Compound & Space group & Case & Method & Remark & Result \\
\hline
bare Al(111) & - & ordered monolayer of the alkyne C12H5F17 (R-C≡CH → RCC* + ½ H2, R = 1H,1H,2H,2H-perfluorodecyl), 2.42 molecules per nm², 1 per cell & BEEF-vdW on rev-vdW-DF2 geometries & not checked against measurements & substrate work function before coating 4.27 eV \\
thermal atomic layer deposition of cobalt on Co(0001) from cobalt acetylacetonate (Co(acac)2) and N$_{2}$O & - & doses: 10 Pa for 2 s then 100 Pa for 10 s, with 5 s purges, acac: acetylacetonate & a mean-field microkinetic model on optB88-vdW//rev-vdW-DF2 (worse than guessing on published processes) & this model missed its lab check; the model has no sink for the precursor's carbon, so any that stays limits growth; no sign that the precursor is stable; saturation is unsure, as dense layers rebuild the surface & ALD window upper limit (scan range 50–400 °C) 400 °C \\
amorphous oxide of In and Zn in the atomic ratio 5:1 & - & O atom (bonded to 4 In; 3.33 Å from the defect) at an O vacancy holding one H (charge +1; as H on metal; the missing O was bonded to 2 In and 1 Zn; nearest metals Zn at 1.9 Å, In at 2.2 Å, In at 2.6 Å, Zn at 2.7 Å and In at 3.3 Å) & r²SCAN & not checked against measurements; a learned potential made the glass; includes a lasting rearrangement of the glass; without the cell's charged background, about 0.2 eV higher per unit of positive charge; with the core hole its sign may differ & initial-state contribution to the O 1s binding energy shift from the average over O atoms in the defect-free film -0.16 eV; O 1s binding energy shift without final-state effects, relative to the same atom in the absence of the defect -0.09 eV \\
oxygen vacancy in amorphous In–Si–Zn–O (In:Si:Zn = 3:1:2) & - & - & r²SCAN & a learned potential made the glass; not checked against measurements; the RPA puts such levels lower in energy; leaves out sites that trap nothing; some of its traps are shallow in r2SCAN, and may ionise in a larger cell & σ of ε(+2/0) over sites 0.51 eV; std. dev. of ε(+2/0) across sites, each charge state taken after any hop to lower energy 0.42 eV; inter-site standard deviation of the ε(+2/0) transition level, same-site charge states 0.55 eV \\
near-interfacial H_i defect in the a-SiO$_{2}$/single-layer MoS$_{2}$ heterostructure & - & 0.4 Å into the monolayer MoS2 from interface 1, bonded to 1 O at charge +1, bonded to 1 S at charge -1 & r²SCAN+rVV10 & one site in one model; includes a wider rearrangement of the stack; its depth differs with its charge; the same calculation in HSE06 missed its lab check & Hubbard U of the defect level, U_eff, with q = 0 as the middle charge state 0.12 eV \\
α-SnO & P4/nmm & K on Sn's site next to Y on Sn's site, charge 0, atom: Y with 4 O at 2.15 to 2.25 Å, part of the defect & HSE06 ΔSCF on r²SCAN geometries & such values missed their lab check, which had only other elements & Y 3d BE shift referenced to the yttrium-on-tin defect with charge +1 -0.42 eV \\
t-Hf$_{0.5}$Zr$_{0.5}$O$_{2}$ (101) slab in vacuum (P42/nmc, 6 cation layers) & - & indexed on a 3.6 × 3.6 × 5.2 Å cell, Hf and Zr in alternate planes, bare, doped with 1 Zn for Hf and 1 O vacancy per 45 Å² cell, dopants in the second cation layer & r²SCAN+rVV10 & not checked against measurements; the doped film is only metastable & average bond-vector distortion on doping, cation layer 1 counted from the dopant side 0.51 Å; average bond-vector distortion on doping, cation layer 2 counted from the dopant side 0.33 Å; average bond-vector distortion on doping, cation layer 3 counted from the dopant side 0.10 Å; average bond-vector distortion on doping, cation layer 4 counted from the dopant side 0.02 Å; average bond-vector distortion on doping, cation layer 5 counted from the dopant side 0.01 Å; average bond-vector distortion on doping, cation layer 6 counted from the dopant side 0.01 Å \\
amorphous mixed oxide of indium, gallium and zinc in the atomic proportions 3:1:1 & - & In atom (bonded to 6 O; 3.45 Å from the defect) at interstitial H (charge -1; as a hydroxyl; nearest metals Ga at 2.5 Å, In at 2.7 Å, Ga at 2.7 Å, In at 2.9 Å and Ga at 3.1 Å) & LAK on r²SCAN geometries & such values missed their lab check, which had only other elements; a learned potential made the glass; it may ionize in a larger cell; metals trap two of the electrons, and in HSE06 such forms are almost never as stable as charge +1; includes a lasting rearrangement of the glass; the sign means little, as η is near 1 & C_Q(¹¹⁵In) 225 MHz \\
quartz-type GeO$_{2}$ & - & yttrium on the germanium site (Y$_\text{Ge}$), charge +1, spin 1, about C1 symmetry, nucleus: Ge with 4 O at 1.73 to 1.78 Å, 1.78 Å from the atom with the most spin & PBEsol on HSE06 geometries & a lower, rearranged state exists; the ground state is unsure; the isotropic part lacks core polarization & isotropic component of the germanium-73 hyperfine tensor 13.5 MHz; ⁷³Ge dipolar hyperfine constant T (A∥ = a$_{iso}$ + 2T) -0.18 MHz \\
amorphous In-Ga oxide (In:Ga = 1:5) & - & H atom (neighbours Ga at 1.64 Å (which has 3 O), Ga at 1.79 Å (4 O); nearest O at 2.49 and 2.70 Å) at an O vacancy holding one H (charge +1; as H on metal; the missing O was bonded to 1 In and 2 Ga; nearest metals Ga at 1.7 Å, Ga at 1.8 Å, In at 2.6 Å, Ga at 3.3 Å and In at 3.7 Å) & HSE06 on r²SCAN geometries & such values missed their lab check, which had only other elements; a learned potential made the glass & C_Q (e²qQ/h) of ²H 0.104 MHz; EFG asymmetry parameter η 0.02 \\
monoclinic HfO$_{2}$ & P2$_{1}$/c & titanium–silicon defect pair (Ti$_\text{Hf}$–Si$_\text{Hf}$), charge +1, spin 1/2, about C1 symmetry, nucleus: Hf with 7 O at 2.05 to 2.23 Å, 3.71 Å from the atom with the most spin & PBEsol on HSE06 geometries & a lower, rearranged state exists; the isotropic part lacks core polarization & ¹⁷⁷Hf isotropic hyperfine parameter a$_{iso}$ -7.61 MHz; dipolar ¹⁷⁷Hf hyperfine coupling constant T (A∥ = a$_{iso}$ + 2T) 0.34 MHz \\
Ta$_{2}$N & P-3m1 & suspended (01-11)-oriented film, 0.7 nm in thickness,, 9 atomic layers, both faces Ta-terminated and cut 0.18 Å above the next N layer, 300 K, current along [2-1-10], by projection on atomic spheres & r²SCAN & - & relative contribution of atomic layer 1 from the top (tantalum) to the ballistic conductance 17.6 %; relative contribution of atomic layer 2 from the top (nitrogen) to the ballistic conductance 2.4 %; relative contribution of atomic layer 3 from the top (tantalum) to the ballistic conductance 11.7 %; relative contribution of atomic layer 4 from the top (tantalum) to the ballistic conductance 17.4 %; relative contribution of atomic layer 5 from the top (nitrogen) to the ballistic conductance 2.0 % \\